{"compound": "amorphous 3:1:1 indium-gallium-zinc oxide", "system": "O atom (bonded to 3 In and 1 Zn at 1.95 to 2.47 Å), defect-free quenched configuration #1", "method": "LAK on r²SCAN geometries", "remark": "such values missed their lab check; a learned potential made the glass", "quadrupole coupling C_Q of ¹⁷O [MHz]": 2.00}
{"compound": "neutral H atom interacting with a neutral Rb atom in vacuum", "system": "head-on impact, CM-frame energies, lowest electronic state obtained", "method": "scalar-relativistic Hartree-Fock", "remark": "not checked against measurements", "distance of closest approach (at 1 eV) [Å]": 1.682, "distance of closest approach (at 3 eV) [Å]": 1.463, "distance of closest approach (at 10 eV) [Å]": 1.090, "distance of closest approach (at 30 eV) [Å]": 0.772, "distance of closest approach (at 100 eV) [Å]": 0.510, "distance of closest approach (at 300 eV) [Å]": 0.3139}
{"compound": "H2 adsorbed on Al-terminated RuAl(100) precovered with 1.9 tmm per nm²", "system": "1.07 nm² cell, tmm: trimethylenemethane", "method": "r²SCAN+rVV10//rev-vdW-DF2", "remark": "the same calculation in rev-vdW-DF2 missed its lab check on clean surfaces", "adsorption energy (negative if bound) [eV]": -0.06, "change in adsorption energy from the clean surface (positive if weaker) [eV]": -0.02}
{"compound": "amorphous InGaZnO4 (cooled at 270 K/ps)", "system": "Zn atom (bonded to 4 O; 3.55 Å from the defect) at an O vacancy (charge +2; the missing O was bonded to 1 In and 2 Zn; nearest metals Zn at 2.6 Å, Zn at 2.7 Å, In at 3.1 Å, Zn at 3.5 Å and Ga at 3.6 Å)", "method": "LAK on r²SCAN geometries", "remark": "such values missed their lab check; a learned potential made the glass; includes a lasting rearrangement of the glass", "quadrupole coupling C_Q of ⁶⁷Zn [MHz]": 24.6}
{"compound": "planar fault with fault vector ≈ [0.65 -0.65 0.5] obtained by relaxing the 1/2[1 -1 1](1 1 0) APB in CsCl-type OsAl", "method": "r²SCAN + Landauer transport", "remark": "this method missed its lab check on pure metals' clean boundaries; it slid to another displacement vector as it relaxed", "specific resistance [fΩ m²]": 1.47, "mean electron reflection probability [%]": 66.7, "Landauer conductance per area [×10¹⁵ S/m²]": 0.4527}
{"compound": "aqueous cleavage of the Si-O bond of SiF2-O in the ring SiF2O(SiH2O)2 (a cluster model of strained SiO2) by acid hydrolysis with H3O⁺", "system": "3 extra explicit H2O, [etchant] = 1 M, associative pathway", "method": "r²SCAN-D4/SMD//B3LYP-D4", "remark": "this method missed its lab check; probably too high, as the hydronium must stay beside the bond", "Gibbs energy of the reactant complex relative to the separated reactants (25 °C) [kJ/mol]": 31.9, "Gibbs energy of the first intermediate relative to the separated reactants (adduct, 25 °C) [kJ/mol]": 63.3, "Gibbs energy of the second transition state relative to the separated reactants (2 H transfers, 25 °C) [kJ/mol]": 69.7, "Gibbs energy of the second intermediate relative to the separated reactants (adduct, 25 °C) [kJ/mol]": 61.2, "Gibbs energy of the product complex relative to the separated reactants (25 °C) [kJ/mol]": 25.2}
{"compound": "an isolated pair of neutral Si and Sc atoms", "system": "lowest electronic state found, classical scattering by the repulsive part of the potential, Sc striking Si at rest, by laboratory energy", "method": "scalar-relativistic r²SCAN", "remark": "not checked against measurements", "nuclear stopping cross section (at 260 eV) [eV Å²]": 400, "nuclear stopping cross section (at 780 eV) [eV Å²]": 680, "nuclear stopping cross section (at 2601 eV) [eV Å²]": 984, "nuclear stopping cross section (at 7802 eV) [eV Å²]": 1300}
{"compound": "first transition state in the aqueous cleavage of the Si-N bond of SiH3-NHSiH3 (a cluster model of hydrogen-rich nitride or polysilazane) by HF2⁻", "system": "3 further explicit waters, etchant at 1 mol/L, associative path; at this point: Si-F forms and H transfer", "method": "B3LYP-D4/C-PCM", "Si-N distance (bond to the leaving group) [Å]": 1.820, "magnitude of the imaginary frequency [cm-1]": 471, "Si-F distance (forming bond) [Å]": 1.986, "angle between the forming bond and the bond to the leaving group [degrees]": 85}
{"compound": "tetragonal (P42/nmc) ZrO2 with Ba on 3.12% of the cation sites and compensating vacancies on 1.56% of the O sites", "system": "clamped to the polar phase's (001) plane at -1% biaxial strain, in its own lowest orientation, one quasi-random Zr31BaO63 cell", "method": "DFT (PBEsol)", "remark": "not checked against measurements", "mean optical permittivity": 5.52}
{"compound": "interstitial H near the interface of monoclinic HfO2(001) on amorphous SiO2", "system": "0.9 Å into the amorphous SiO2 from interface 1, bonded to 1 O at charge +1, bonded to 1 Si at charge -1, Fermi level at the VBM of monoclinic HfO2, against H2 molecules", "method": "HISS", "remark": "one site in one model; not checked against measurements", "formation energy (charge +1) [eV]": -4.39, "formation energy (charge -1) [eV]": 5.66}
{"compound": "amorphous In-Zn oxide (In:Zn = 1:1)", "system": "O atom (bonded to 2 In and 2 Zn; 3.93 Å from the defect) at interstitial H (charge +1; as a hydroxyl; nearest metals Zn at 2.2 Å, Zn at 2.3 Å, In at 2.4 Å, Zn at 2.8 Å and In at 2.9 Å)", "method": "r2SCAN meta-GGA", "remark": "such values missed their lab check; a learned potential made the glass", "quadrupole coupling C_Q of ¹⁷O [MHz]": 2.72, "field-gradient asymmetry η": 0.60}
{"compound": "β-Si3N4(0001) (NH2: 6.0 nm⁻², NH: 6.0 nm⁻²)", "system": "band of the antisymmetric Mo-Cl stretch of Cl bonded to Mo (mixed with the skeletal bend at Mo bonded to four Cl and N; one mode per cell) at the reacting site before the step N-MoCl4* + NH3 → N-MoCl3(NH2)* + HCl (earlier: MoCl5 binds at N-H and loses Cl as HCl; one surface proton had also moved), cell area 1.5 nm²", "method": "r²SCAN+rVV10", "remark": "not checked against measurements; less sure, as it couples to atoms that were held", "infrared intensity (per cell, field normal to the surface) [km/mol]": 0.1}
{"compound": "Si", "system": "pair made of Mn at an interstitial site and a B substitutional, charge 0, spin 2, about Cs symmetry, nucleus: Si with 4 Si at 2.35 to 2.47 Å and 1 Mn at 2.41 Å, 2.41 Å from the atom with the most spin", "method": "r²SCAN on HSE06 geometries", "net spin on the atom (in its Voronoi cell) [electrons]": 0.078}
{"compound": "reaction Ti(CH3CH(CH3)O)4(g) + 2 SiH2I2(g) → TiSi2(s) + 4 CH3C(CH3)O(g) + 2 H2(g) + 4 HI(g)", "method": "r²SCAN+rVV10//rev-vdW-DF2", "remark": "this method missed its lab check, putting depositions too far uphill", "electronic reaction energy [eV]": 8.62, "reaction free energy with each gas at 1 bar (200 °C) [eV]": 2.94, "reaction free energy with each gas at 1 bar (300 °C) [eV]": 1.94, "reaction free energy with each gas at 1 bar (400 °C) [eV]": 0.93}
{"compound": "N on O's site in a stack of amorphous Al2O3 between Mo(110) electrodes with 6.2 more O per nm²", "system": "9.0 Å from the electrode's outer plane at interface 1, in the amorphous Al2O3, at a site bonded to 3 Al, 8.9×10¹³ per cm²", "method": "LAK", "remark": "one site in one model; a lone defect's would differ; not checked against measurements", "formation energy at the electrode's Fermi level (against N2 molecules and O2 molecules) [eV]": 3.96}
{"compound": "amorphous MoO3 surface bearing 4.1 OH groups per square nanometer, a model of the native oxide on Mo metal", "system": "reaction O-H* + MoO2Cl2 → O-MoO2Cl* + HCl at a full inhibitor layer of butanethiol (bound by BuSH + OH* → C4H9S* + H2O; 4.1 per nm²), less one molecule per cell,, 1.46 nm² supercell", "method": "rev-vdW-DF2//r²SCAN+rVV10", "remark": "not checked against measurements; one patch of a glass that a learned potential made", "transition-state energy (relative to the separated reactants) [eV]": 0.02, "activation barrier (from the adsorbed state) [eV]": 0.84, "shift of the transition-state energy by the inhibitor (inhibited less uninhibited surface, each at its best site) [eV]": -0.15, "reaction energy (from the separated reactants to the adsorbed products) [eV]": 0.02, "reaction energy (from the separated reactants to the separated products) [eV]": 0.25}